1. CHC adsorbed on Mo(111): r²SCAN+rVV10//rev-vdW-DF2 (remark: the same calculation in rev-vdW-DF2 missed its lab check) formation energy (reference species: CH4(g), H2(g)) 1.42 eV
2. O vacancy near the interfaces of HfO2 over SiO2 on Si(001), 0.1 Å into the amorphous HfO2 from interface 2, the first interface of SiO2 with HfO2, at a site bonded to 2 Hf + 1 Si, Fermi level at the VBM of Si, against O2 molecules: r2SCAN (remark: one site in one model; a nearby site is lower; a lower state of another sort isn't counted; not converged with the cell's size; not checked against measurements) formation energy for a defect charge of 0 5.71 eV
3. CH2CNHCH2 on Co(0001): RPBE//rev-vdW-DF2 (remark: the same calculation in rev-vdW-DF2 missed its lab check) E_form (ref. CH4(g), NH3(g), H2(g)) 5.03 eV
4. CH3CHC(O)CHCCHCHCH on Ru(0001): r²SCAN+rVV10//rev-vdW-DF2 (remark: the same calculation in rev-vdW-DF2 missed its lab check) E_form (ref. CH4(g), H2O(g), H2(g)) 6.60 eV
5. interstitial O near the interface of amorphous Al2O3 on amorphous InGa3Zn2O8, 2.9 Å into the amorphous Al2O3 from interface 2, bonded to 4 Al at charge +2, bonded to 3 Al at charge -2, Fermi level at the VBM of amorphous InGa3Zn2O8, against O2 molecules: r2SCAN (remark: one site in one model; not checked against measurements) formation energy for a defect charge of +1 1.33 eV, formation energy for a defect charge of 0 0.93 eV, formation energy for a defect charge of -1 1.90 eV, formation energy for a defect charge of -2 3.02 eV
6. O interstitial near the o-HfO2(100)/a-SiO2 interface, 6.2 Å into the amorphous SiO2 from interface 2, bonded to 2 Si at charge 0, bonded to 2 Si at charge -2, Fermi level at the VBM of orthorhombic HfO2, against O2 molecules: HSE06 (remark: one site in one model; not checked against measurements) formation energy for a defect charge of 0 1.88 eV
7. Al(C2H5)F on the γ-TiAl(110) surface terminated by Al: rev-vdW-DF2 (remark: this method missed its lab check) formation energy ΔEf with respect to solid aluminum and gaseous CH4, HF and H2 -1.34 eV
8. interstitial O in amorphous In-Ga-Zn-O with an In:Ga:Zn atomic ratio of 1:1:4, at a site where it rests at charge 0 as a peroxide ion, with O bonded to Zn at 1.94 Å, Zn at 1.94 Å, In at 2.54 Å, and O bonded to In at 2.12 Å, Zn at 2.21 Å, Fermi level at the conduction band minimum, against ½O2: HSE06 (relaxed in HSE06) (remark: a learned potential made the glass; not checked against measurements, and a related check on crystals missed; one site in one model) energy of formation for charge state 0 0.81 eV, energy of formation for charge state -2 -1.18 eV
9. CHOH adsorbed on Sc/Si-terminated ScSi(010) (axes c < a < b): optB88-vdW//rev-vdW-DF2 (remark: the same calculation in rev-vdW-DF2 missed its lab check) E_form (ref. CH4(g), H2O(g), H2(g)) 1.56 eV
10. H_O in a-InGaO (In:Ga = 2:1), mean over 4 sites with 1 In + 2 Ga around the site, Fermi level at the conduction band minimum, against ½O2 and ½H2: HSE06 (remark: a learned potential made the glass; not checked against measurements) energy of formation for charge state +1 2.79 eV
11. SiH2Cl(ads) on TiSi2(111) (C54 phase, Si-terminated, precovered with N(CH3)2 at 3.7 × 10¹⁴ cm⁻²), 1.36 nm² cell: rev-vdW-DF2 (remark: this method missed its lab check on clean surfaces; the layer rearranges into a higher form than its reference, and a lower one may exist) E_form (ref. SiH4(g), HCl(g), H2(g)) -0.81 eV, weakening of adsorption relative to the clean surface (positive if weaker) 0.54 eV
12. Cl-doped amorphous In-Zn-O (one Cl_O, In:Zn = 5:1), at an O site originally bonded to Zn at 2.04 Å, In at 2.27 Å, In at 2.32 Å, In at 2.43 Å, In at 2.53 Å, Fermi level at the conduction band minimum, against ½Cl2 and ½O2: HSE06 (relaxed in HSE06) (remark: a learned potential made the glass; not checked against measurements; one site in one model) energy of formation for charge state +1 1.02 eV, energy of formation for charge state -1 3.24 eV
13. F_O in amorphous In-Ga-Zn-O (In:Ga:Zn = 10:1:1), at an O site originally bonded to In at 2.07 Å, In at 2.10 Å, In at 2.16 Å, Fermi level at the conduction band minimum, against ½F2 and ½O2: DD-PBE0 (remark: a learned potential made the glass; not checked against measurements; one site in one model; the ion has left its site, so it's more like an interstitial near a neutral vacancy) energy of formation for charge state -1 0.46 eV
14. single oxygen vacancy near the interface between (100)-oriented orthorhombic Hf0.5Zr0.5O2 and the amorphous SiO2 beneath it, 1.9 Å into the amorphous SiO2 from interface 1, at a site bonded to 2 Si, Fermi level at the VBM of orthorhombic Hf0.5Zr0.5O2, against O2 molecules: HSE06 (remark: one site in one model; the defect moves or rebonds away from this site; a nearby site is lower; a lower state of another sort isn't counted; not converged with the cell's size; not checked against measurements) formation energy for a defect charge of +2 0.01 eV
15. N-doped amorphous Ga-Zn-O (one N_O, Ga:Zn = 2:1), at an O site originally bonded to Ga at 1.85 Å, Ga at 1.92 Å, Zn at 2.20 Å, Zn at 2.24 Å, Fermi level at the conduction band minimum, against ½N2 and ½O2: HSE06 (relaxed in HSE06) (remark: a learned potential made the glass; not checked against measurements, and a related check on crystals missed; one site in one model; may include the glass's own relaxation) energy of formation for charge state +1 6.40 eV, energy of formation for charge state 0 4.82 eV, energy of formation for charge state -1 3.42 eV
16. SiH2F adsorbed on Si-terminated Mo3Si(110): rev-vdW-DF2 (remark: this method missed its lab check) E_form (ref. HF(g), SiH4(g), H2(g)) -2.24 eV
17. Cl_O in amorphous In-Ga-Zn-O (In:Ga:Zn = 1:3:6), at an O site originally bonded to Ga at 1.84 Å, Zn at 1.99 Å, Zn at 2.01 Å, Zn at 2.07 Å, Fermi level at the conduction band minimum, against ½Cl2 and ½O2: HSE06 (remark: a learned potential made the glass; not checked against measurements; one site in one model) energy of formation for charge state +1 1.88 eV, energy of formation for charge state -1 3.14 eV
18. F_O in amorphous In-Ga-Zn-O (In:Ga:Zn = 2:1:2), at an O site originally bonded to Zn at 2.03 Å, Zn at 2.08 Å, In at 2.11 Å, In at 2.25 Å, Fermi level at the conduction band minimum, against ½F2 and ½O2: DD-PBE0 (remark: a learned potential made the glass; not checked against measurements; one site in one model) energy of formation for charge state -1 -0.22 eV
19. N_O in amorphous In-Ga-Zn-O (In:Ga:Zn = 5:1:3), at an O site originally bonded to Zn at 2.06 Å, In at 2.09 Å, In at 2.12 Å, In at 2.46 Å, Fermi level at the conduction band minimum, against ½N2 and ½O2: HSE06 (remark: a learned potential made the glass; not checked against measurements, and a related check on crystals missed; one site in one model) energy of formation for charge state +1 5.30 eV, energy of formation for charge state -1 4.22 eV
20. SiCl2CH3* on Si-terminated CoSi2(111): r²SCAN+rVV10//rev-vdW-DF2 (remark: the same calculation in rev-vdW-DF2 missed its lab check) ΔEf [CH4(g)/SiH4(g)/HCl(g)/H2(g) reference] -2.64 eV
21. one added water molecule (whole or as two hydroxyls) in amorphous In-Ga-Zn oxide (In:Ga:Zn = 5:1:6), at a site beside a void where it rests at charge 0 as two hydroxyls, with O bonded to Zn at 2.09 Å, In at 2.27 Å, In at 2.30 Å, and O bonded to Zn at 1.96 Å, Zn at 2.05 Å, Zn at 2.23 Å, Fermi level at the conduction band minimum, against water vapour: HISS (remark: a learned potential made the glass; not checked against measurements, and a related check on crystals missed; without dispersion; one site in one model; includes a lasting rearrangement of the glass) energy of formation for charge state 0 -0.55 eV
22. CH2CN* on Al/Co-terminated CoAl(110): optB88-vdW//rev-vdW-DF2 (remark: the same calculation in rev-vdW-DF2 missed its lab check) E_form (ref. CH4(g), NH3(g), H2(g)) 2.32 eV
23. Al(acac) adsorbed on Ni(111), acac: acetylacetonate: rev-vdW-DF2 (remark: this method missed its lab check) formation energy ΔEf with respect to solid aluminum and gaseous CH4, H2O and H2 2.14 eV
24. H* on Hf/N-terminated HfN(100): optB88-vdW//rev-vdW-DF2 (remark: the same calculation in rev-vdW-DF2 missed its lab check; the program warned about an electronic state) ΔE_form, H2(g) reference -0.45 eV
25. F on O's site in amorphous In-Ga-Zn oxide (In:Ga:Zn = 3:2:1), at an O site originally bonded to In at 2.08 Å, In at 2.13 Å, In at 2.27 Å, Fermi level at the conduction band minimum, against ½F2 and ½O2: r2SCAN (remark: a learned potential made the glass; not checked against measurements; one site in one model) energy of formation for charge state +1 -1.46 eV
26. N on O's site in amorphous Ga-Zn oxide (Ga:Zn = 1:5), at an O site originally bonded to Ga at 1.81 Å, Zn at 1.86 Å, Zn at 1.92 Å, Fermi level at the conduction band minimum, against ½N2 and ½O2: DD-PBE0 (remark: a learned potential made the glass; not checked against measurements, and a related check on crystals missed; one site in one model) energy of formation for charge state -1 3.55 eV
27. W((CH3)3CN)(N(CH3)2) adsorbed on Si-terminated tetragonal WSi2(112): RPBE//rev-vdW-DF2 (remark: the same calculation in rev-vdW-DF2 missed its lab check) formation energy ΔEf with respect to solid tungsten and gaseous CH4, NH3 and H2 5.27 eV
28. SiI3 adsorbed on Si-terminated ZrSi2(021) (axes c < a < b): r²SCAN+rVV10//rev-vdW-DF2 (remark: the same calculation in rev-vdW-DF2 missed its lab check; some starts fell apart, so it may be short-lived) E_form (ref. HI(g), SiH4(g), H2(g)) -3.64 eV
29. BC adsorbed on Ni/Si-terminated NiSi(111): rev-vdW-DF2 (remark: this method missed its lab check) E_form (ref. BH3(g), CH4(g), H2(g)) 0.89 eV
30. O vacancy near the amorphous Al2O3/amorphous InGaZn4O7 interface, 6.4 Å into the amorphous InGaZn4O7 from interface 1, at a site bonded to 1 Ga + 1 In + 2 Zn, Fermi level at the VBM of amorphous InGaZn4O7, against O2 molecules: HISS (remark: one site in one model; not checked against measurements) formation energy for a defect charge of +1 1.06 eV, formation energy for a defect charge of 0 3.34 eV
31. single water molecule incorporated molecularly or as two hydroxyl groups in amorphous indium gallium zinc oxide (In:Ga:Zn = 1:3:2), mean over sites beside voids, Fermi level at the conduction band minimum, against water vapour: DD-PBE0 (remark: a learned potential made the glass; not checked against measurements, and a related check on crystals missed; without dispersion) formation energy (charge 0, as two hydroxyls) -0.80 eV, formation energy (charge 0, as a whole molecule) -0.30 eV
32. an N vacancy near the interface of Si3N4 on the polar faces of Al0.25Ga0.75N, 0.8 Å into the Al0.25Ga0.75N from interface 2, the N face, (000-1), of Al0.25Ga0.75N against Si3N4, at a site bonded to 3 Ga + 1 Si, Fermi level at the VBM of Al0.25Ga0.75N, against N2 molecules: HSE06 (remark: one site in one model; not checked against measurements) formation energy for a defect charge of +3 0.07 eV, formation energy for a defect charge of +2 1.06 eV, formation energy for a defect charge of +1 1.55 eV, formation energy for a defect charge of 0 4.41 eV, formation energy for a defect charge of -1 7.41 eV, formation energy for a defect charge of -2 11.65 eV